Simulation summary

SiO2 on Si(001) (model 2), Si atom (bonded to 3 O at 1.62 to 1.64 Å and 1 Si at 2.53 Å; 1.2 Å from the defect's centre; 3.2 Å into the amorphous SiO2 from the interface) at an O vacancy (charge 0; 2.5 Å into the amorphous SiO2 from the interface) in a stack / r2SCAN ΔSCF on HSE06 geometries (remark: atoms' shifts narrowly missed their lab check; one small model of the interface; the frozen core made Si's shifts 12% too large in test molecules) / E_B(Si 2p, with defect) − E_B(Si 2p, same atom without defect): -0.69 eV
diamond cubic Si [Fd-3m], Bi on Si's site next to interstitial C, charge +1, atom: Si with 1 C at 1.77 Å, 2 Si at 2.31 Å and 1 Bi at 2.76 Å, 1.8 Å from the defect / r2SCAN ΔSCF (remark: such values missed their lab check; one k-point can split like atoms by about 0.3 eV; the frozen core may make Si's shifts 10 to 20% too large) / change in silicon 2p binding energy from its perfect-crystal value: 0.69 eV / initial-state term of ΔE_B(Si 2p) (defective minus perfect crystal): 0.66 eV / ΔE_B(Si 2p) due to final-state effects (vs. the pristine host): 0.03 eV